DFT results

crystal; symmetry; system; theory; remark; result
CuInS2; R3m; positive charge carriers (holes); HSE06 with spin–orbit coupling; -; "Seebeck coefficient α for a doping density of 1e+18/cm³ at 900 K -27 uV/K; Seebeck coefficient α for a doping density of 1e+19/cm³ at 900 K -8 uV/K; Seebeck coefficient α for a doping density of 1e+20/cm³ at 900 K 148 uV/K; Seebeck coefficient α for a doping density of 1e+21/cm³ at 900 K 116 uV/K"
IrSb3; Im-3; 600 K; r²SCAN; -; "size of cubic forces relative to harmonic forces in per cent for classical thermal motion 18; percentage contribution of four-phonon processes to the scattering of heat-carrying phonons 6; percentage contribution of tunneling to thermal conductivity 1"
NaMoO2; P2/c; -; r2SCAN+U; -; "Mo–O nearest-neighbor distance 2.16 Å; Na–O nearest-neighbor distance 2.37 Å"
amorphous Te-S-Sb (38 at.% S and 13 at.% Sb, balance Te); -; -; r²SCAN; -; static k value 21.093
K-ended cubic perovskite-structured KMgF3(001) with an In(101) overlayer; -; -; r2SCAN+rVV10; this method failed a lab check: a work of adhesion's change between two substrates; "interfacial work of separation 0.26 J m⁻²; work of adhesion Wad (at most 2γ_metal) 0.26 J m⁻²"
IrPd2In4; I4/mmm; -; r²SCAN; -; "electric field gradient (EFG) Vzz at iridium nuclei 1.01 ×10²¹ V/m²; EFG asymmetry parameter η at the Ir site 0.00; absolute value of eQV_zz/h at the iridium nucleus 20.0 MHz; highest NQR transition frequency for Ir 10.0 MHz"
CsHgPO4; Pnma; -; r²SCAN; -; "absolute value of eQV_zz/h at the mercury nucleus 405 MHz; highest NQR transition frequency for Hg 203 MHz"
AlAsO4; I-4; 300 K; r²SCAN; -; "wavenumber below which vibrational modes carry 50% of the heat current 72 cm-1; wavenumber below which vibrational modes carry 90% of the heat current 155 cm-1"
tetragonal MgF2(100) covered by tetragonal BiOF(001); -; -; r2SCAN+rVV10 with HSE06 band edges; this method missed its lab check; conduction band discontinuity ΔEc (positive if higher in BiOF) -3.04 eV
SnSe2 on Bi2Te3; -; -; HSE06 with a spin-orbit shift; -; "theoretical band gap of Bi2Te3 0.439 eV; theoretical band gap of SnSe2 1.452 eV"
monazite-type BiPO4; P21/c; substitutional N impurity at the O site (N_O), Wyck. 4e, frac. coords 0.35 0.6 0.04, defect's lowest-energy growth limit; r2SCAN with HSE06 band edges; -; formation energy (charge +2, Fermi level at VBM) -0.16 eV
Sr2AgAuAs2; P-6m2; -; r2SCAN+rVV10; -; "electric field gradient (EFG) Vzz at gold nuclei 44.1 ×10²¹ V/m²; EFG asymmetry parameter η at the Au site 0.00; absolute value of eQV_zz/h at the gold nucleus 583 MHz; highest NQR transition frequency for Au 291 MHz"
α-Al2O3; R-3c; Mn on Al's site, in the growth that favours it most; r2SCAN with HSE06 band edges; further charges may be stable; formation energy (charge 0, Fermi level at VBM) 0.70 eV
stannite CuZn2InS4; I-42m; In vacancy; HSE; -; "ε(1-/2-) − Ev 1.07 eV; Ec − ε(1-/2-) 0.97 eV; ε(2-/3-) − Ev 1.41 eV; Ec − ε(2-/3-) 0.63 eV"
Mn3Ir; P4/mmm; -; r2SCAN with spin–orbit coupling; -; "orbital moment μL of Ir for spins parallel to the c axis 0.029 μ_B; μ_orb of Ir (spins ∥ a) -0.009 μ_B"
BaPdPt2Ga4; R-3m; -; r²SCAN; -; "absolute value of eQV_zz/h at the palladium nucleus 3.08 MHz; highest NQR transition frequency for Pd 0.925 MHz; electric field gradient (EFG) Vzz at platinum nuclei 3.90 ×10²¹ V/m²; EFG asymmetry parameter η at the Pt site 0.00"